DFT results

Crystal & Space group & Functional & ε_inf \\
\hline
Bi1 Cu7 O12 & Im-3, cubic & PBEsol+U, on the structure from r²SCAN+U & 42.57 \\